Formula, Space group, Case, Theory, Remark, Result
AgZnAlTe3, P1, -, r2SCAN, doubtful, hole effective mass mh* harmonically averaged over directions 0.647 m_e
cubic Ag7Al, Fm-3m, "neutral point defect v_Al, 32-atom cell, Al-rich", r²SCAN+rVV10, doubtful, defect formation energy 1.33 eV
monoclinic hafnium pentatelluride (HfTe5), Cm, "2D form, 1 layer", rVV10, -, energy of cleavage 0.36 J/m2
rhombohedral BaSrCuGe(11-20), R3m, 10.8 Å film, r²SCAN+rVV10, -, calculated Eg 0.00 eV